gaseous B(OEt), name: ethoxoboron / binary-encounter-Bethe (BEB) theory on Hartree-Fock orbitals with an ωB97M-V threshold (remark: not checked against measurements) / total electron-impact ionization cross section at 70 eV: 8.23 Å² / total electron-impact ionization cross section at 100 eV: 8.12 Å² / total electron-impact ionization cross section at 200 eV: 6.56 Å² / total electron-impact ionization cross section at 500 eV: 3.91 Å² / total electron-impact ionization cross section at 1000 eV: 2.38 Å²
α-cristobalite SiO2(101) with 4.9 single silanols per nm², loss peak (mostly the O-H stretch of OH bonded to Si) in the infrared difference spectrum (after less before, reacting groups only, field normal to the surface, 20 cm-1 line width) of the step O-H* + Si(nPr)Cl3 → O-SiCl3* + C3H8, 1.6 nm² cell / r²SCAN+rVV10 (remark: such values missed their lab check in r2SCAN+rVV10; the product may have lower forms) / harmonic wavenumber: 3777 cm-1
non-crystalline InGaZnO₄, O atom (bonded to 3 Ga; 3.01 Å from the defect) at interstitial H (charge -1; as H on metal; nearest metals Zn at 1.6 Å, In at 1.9 Å, Zn at 2.6 Å, Ga at 3.0 Å and In at 3.3 Å) / r2SCAN meta-GGA (remark: not checked against measurements; a learned potential made the glass; usually not the lowest form at this charge; without the cell's charged background, about 0.2 eV higher per unit of positive charge; with the core hole its sign may differ) / initial-state O 1s binding-energy shift (relative to its element's mean in the defect-free film): 0.63 eV / initial-state O 1s binding-energy shift (relative to the same atom without the defect): -0.10 eV
aqueous Hf-O scission with HF₂⁻ as the etching species (Hf(OH)₃-OHf(OH)₃ cluster for HfO₂), 2 additional explicit water molecules, 1 M etchant, pathway in which the metal first binds the incoming group / PBE0-D3(BJ)/SMD//B3LYP-D4 (remark: this method missed its lab check; includes the metal's uptake of water; the metal may hold too few waters; forms with a further bridge, which can be much lower, were left out) / Gibbs energy of the third intermediate relative to the separated reactants (with the bond whole and a new group other than water on the metal, 25 °C): -141.7 kJ/mol / Gibbs energy of the fourth transition state relative to the separated reactants (Hf-O breaks, 25 °C): -84.8 kJ/mol / Gibbs energy of the product complex relative to the separated reactants (25 °C): -102.5 kJ/mol
Si(100)(2×1)-I, one I atop each dimer atom, etch step (*Si)2(*SiI)SiI + I(g) → (*Si)2SiI2 + *SiI• (I• breaking the Si-Si dimer bond), surface area of 1.18 nm² per cell / r²SCAN+rVV10 (remark: this method missed its lab check on barriers; a higher saddle may lie on the way; a ligand bridges two atoms, which the equation doesn't show; includes the strain of a crowded layer; its electronic state is in doubt; semilocal DFT tends to lower or remove radicals' barriers; the saddle may be that of another motion) / reverse barrier: 0.08 eV
defect complex of an O vacancy and 2 N substituted for 2 adjoining O in the vicinity of the a-SiO₂–a-InGaZnO₄ interface (structural model 2), d_int = 1.3 Å (in a-InGaZnO₄, from interface #2) / HISS (remark: one site in one model; a lower structure may be missing; a nearby site is lower; a lower state of another sort isn't counted; the defect moves or rebonds away from this site; includes a wider rearrangement of the stack; an unsure charge correction; not checked against measurements) / passivation reaction energy (negative if exothermic) exchanging atoms with N2 molecules and O2 molecules (Fermi level at mid-gap of amorphous InGaZnO4): 8.58 eV
glassy TiO₂, reaction Ti-O + H2O → Ti-OH + H-O of one molecule with one Ti-O bond, breaking one 1.92 Å bond, chosen for its low saddle-point energy, between an attacked Ti with 5 O ligands and a leaving O linking 3 Ti at 105° and 114° to the bond / r²SCAN+rVV10 (remark: a learned potential made the glass; other bonds change too) / zero-point correction to the energy of the molecule beside the bond before it reacts (relative to the free gas and the empty glass): 0.13 eV
freestanding polar orthorhombic (Pmn2_1) HfO₂ (110) slab with 5 cation layers, Miller indices referred to a 3.4 × 5.1 × 3.8 Å cell, under -1.5% biaxial strain, clean surfaces / r²SCAN+rVV10 (remark: not checked against measurements) / spacing between cation layers 1 and 2 (counted from the surface, mean of both faces): 2.852 Å / spacing between cation layers 2 and 3 (counted from the surface, mean of both faces): 2.890 Å